rev-vdW-DF2 gives an adsorbed H atom on the Al-terminated Al₃Ti(110) surface precovered with 8.6 CH₃/nm² (A = 1.4 nm²) (remark: the surface itself rearranges; the layer rearranges into a lower form than its reference; the layer is metastable) a shortest bond from adsorbate H to surface Ti of 1.84 Å and a shortest bond from adsorbate H to surface Al of 1.91 Å.